Computed values

* NiSb2O4 [P42/mbc]: r2SCAN meta-GGA formation energy -1.36 eV atom⁻¹
* Si3As4 [P-43m]: r2SCAN meta-GGA formation energy -0.05 eV atom⁻¹
* Ca2SiO4 [Fd-3m]: HSE06 hybrid DFT formation energy -2.92 eV atom⁻¹ [observed: Ca2SiO4 (β (larnite), P21/c): formation enthalpy = -2255 kJ/mol, or -3.339 eV/atom (298.15 K)]
* Ti2Si2O7 [C2/m]: GGA-PBEsol formation energy -2.82 eV atom⁻¹